- non-crystalline arsenic-selenium (49 at.% As and 51 at.% Se): r²SCAN+rVV10 (remark: a learned potential made the glass) site-averaged As Born charge 1.27 e, site-averaged Se Born charge -1.22 e
- non-crystalline Zn-Ge-O (cation ratio Zn:Ge = 74:26): r²SCAN+rVV10 (remark: a learned potential made the glass; this method failed its lab check; its conductivities tend to be low) Allen-Feldman thermal conductivity at 300 K 0.715 W m-1 K-1, coefficient of thermal diffusivity at 300 K 0.278 mm²/s
- non-crystalline B-Ge-Si-O (cation ratio B:Ge:Si = 56:38:6): r²SCAN with HSE06's shift (remark: a learned potential made the glass) calculated optical band gap (Tauc) 5.921 eV, index of refraction at 633 nm 1.524
- non-crystalline Ti/Nb-doped Ta₂O₅ (16 cation % Ti and 7 cation % Nb): r²SCAN+rVV10 (remark: a learned potential made the glass) electronic contribution to the dielectric constant 4.60, static dielectric constant (electronic + ionic) 22.7
- non-crystalline ITZO (Sn:Zn:In = 79:14:7): r2SCAN meta-GGA (remark: a learned potential made the glass) total dielectric constant (electronic + ionic) 15.409
- non-crystalline Si-La-Ta-O (cation ratio Si:La:Ta = 65:26:9): a learned potential dens. 3.835 g/cc, atomic number density 66.455 atoms/nm³, mean coordination number (CN) of cations 4.916
- non-crystalline Nb-Ti-Te-O (cation ratio Nb:Ti:Te = 47:34:19): r²SCAN+rVV10 (remark: a learned potential made the glass) dens. 4.504 g/cc, tensile modulus 82.000 GPa, cation coordination number (mean) 5.355, mean bond length 1.958 angstrom, formation energy -2.674 eV per atom
- amorphous Hf80Si20 oxynitride with 48% N: r2SCAN meta-GGA (remark: a learned potential made the glass) total dielectric constant (electronic + ionic) 20.849